Calculated properties

## Al4P3As (Amm2, no. 38)
GFN1-xTB (tight binding) results
transverse wave speed c_T in a polycrystalline solid: 3.658 km/s
θ_D from the mean sound velocity: 437.0 K

## Al4SbAs3 (P3m1, no. 156)
DFT-PBEsol results
transverse wave speed c_T in a polycrystalline solid: 2.994 km/s
θ_D from the mean sound velocity: 342.1 K

## Al2SbAs (P-4m2, no. 115), (1,1) superlattice
DFT-PBE results
transverse wave speed c_T in a polycrystalline solid: 2.932 km/s
θ_D from the mean sound velocity: 324.1 K

## InGaPAs (Pmm2), 3 + 3 superlattice
DFT-PBEsol results
transverse wave speed c_T in a polycrystalline solid: 2.689 km/s
θ_D from the mean sound velocity: 309.1 K

## Ga2Al2AsP2Sb (Pm, no. 6)
GFN1-xTB (tight binding) results
transverse wave speed c_T in a polycrystalline solid: 2.750 km/s
θ_D from the mean sound velocity: 320.8 K